Calculated properties

Crystal & Space group & Case & Theory & Remark & Result & lab value \\
\hline
ScHfSb & No. 129 & neutral Sc self-interstitial (Sc_{i}), relative to the pure elements, supercell of 24 atoms & optB86b-vdW & doubtful: it includes the strain energy of another functional's geometry & formation enthalpy 2.7 eV & - \\
Hf4SSeTe6 & No. 6 & neutral O interstitial (O_{i}), 24-site supercell & rVV10 & - & DOS near E_F (about ±0.4 eV) 0.293 states/eV per atom & - \\
Ti4V2C3N3 & No. 156 & neutral C antisite on the N site (C_{N}) (site 3 of 3), 48-site supercell & r2SCAN & - & DOS near E_F (about ±0.4 eV) 0.417 states/eV per atom & - \\
cadmium tin phosphide chalcopyrite & - & - & r2SCAN & - & cell parameter a 5.933 Å; lattice constant c 11.60 Å; ρ 4.769 g/cm³; average nearest-neighbor distance ⟨d_NN⟩ 2.536 Å; Sn–neighbour distance averaged over the 4 closest atoms 2.522 Å & a = 5.902, c = 11.514 Å (chalcopyrite), density = 4.86 g/cm³ (chalcopyrite, from lattice constants) \\
YScAg4 & Cmmm & - & HSE06 & - & calculated band gap E_g 0.0 eV & - \\
MgCd3STe3 & No. 160 & - & PET-OMat-S (machine-learned potential) & - & formation enthalpy -0.6 eV atom⁻¹ & - \\
CaAuCuGe2 & No. 119 & (100) surface plane, t_film = 6.3 Å & LDA & - & work function 4.1 eV & - \\
GeSiO4 & P21/c & - & r2SCAN & - & cell parameter a 5.105 Å; cell length b 4.308 Å; lattice constant c 5.105 Å & - \\
Ru3Pd2Ni3Ge8 & Pm & neutral Ge-on-Ni antisite (site 2 of 3), 32-atom cell, from the pure elements & r2SCAN-L & doubtful: it includes the strain energy of another functional's geometry & formation enthalpy 2.6 eV & - \\
CrHfCN & No. 123 & W-on-Hf substitution (W_{Hf}), substituted fraction x = 1/8 & HSE06 & - & substitutional energy 2.6 eV & - \\
Ba6AgN & No. 148 & neutral B interstitial (B_{i}), relative to the pure elements, supercell of 32 atoms & HSE06 & doubtful: it includes the strain energy of another functional's geometry & formation enthalpy 0.1 eV & - \\
CoPtCu2 & No. 99 & - & PBEsol & - & polycrystalline longitudinal sound velocity 4.938 km s⁻¹; polycrystalline transverse sound velocity 2.553 km s⁻¹; elastic-constant Debye temperature T_D 370.1 K & - \\
Mo3S2Se4 & - & neutral Mo vacancy defect (Vac_{Mo}) (next to 1 S and 5 Se) in a sheet, 27-site supercell & HSE06 & doubtful & electron affinity (EA) 4.8 eV & - \\
HfAgZn & - & (100) film, about 8 Å thick (on the ordered crystal's own axes) & HSE06 & - & calculated band gap E_g 0.0 eV & - \\
InGeS3 & No. 162 & 2D sheet, 4-layer-thick film & r2SCAN+D3(BJ) & - & cleavage energy E_cl 0.3 J/m2 & - \\
Ta2WMoS8 & No. 44 & O-on-S substitution (O_{S}) (site 3 of 4), substituted fraction x = 1/16 & LDA & doubtful: it includes the strain energy of another functional's geometry & substitutional energy -2.2 eV & - \\
Zn3Al & P4/mmm & - & MACE-MPA-0 (machine-learned potential) & without LO-TO splitting & highest phonon wavenumber at q = 0 (without LO–TO splitting) 195 1/cm & - \\
SrAg2Al5 & No. 71 & Cu-on-Ag substitution (Cu_{Ag}), substituted fraction x = 1/8 & r2SCAN & - & cell parameter a 4.161 Å; cell length b 7.469 Å; lattice constant c 10.08 Å; mean distance between the dopant and its 7 nearest neighbours 2.549 Å; relative change in mean atomic volume -1.238 % & - \\
Ti4SiBi2 & No. 140 & - & HSEsol & - & DOS near E_F (about ±0.4 eV) 0.714 states/eV per atom & - \\
Sc3SiS2 & No. 12 & - & HSE06 & - & DOS near E_F (about ±0.4 eV) 0.249 states/eV per atom & - \\
Ca4Al6O13 (tetracalcium trialuminate) & No. 217 & - & HLE17 & - & calculated widest gap in the density of states around E_F 5.509 eV; calculated ε(lowest unoccupied) − ε(highest occupied) 5.509 eV & - \\
Pd5Pt7Al4 & No. 38 & - & PET-OMat-S (machine-learned potential) & - & average volume per atom 15 Å3/atom & - \\
FeCo2Ni & No. 160 & Ga-on-Ni substitution (Ga_{Ni}), 25% Ga-doped & WC & - & DOS near E_F (about ±0.4 eV) 1.116 states/eV per atom; electron spin polarization in an energy window around E_F -36.85 %; net spin magnetisation per cell 22.82 μ_B; maximum local spin moment 2.204 μ_B & - \\
Sc3Pt2Au & No. 123 & neutral Au antisite on the Pt site (Au_{Pt}), relative to the pure elements, supercell of 24 atoms & PET-OMat-S (machine-learned potential) & - & formation enthalpy 0.9 eV & - \\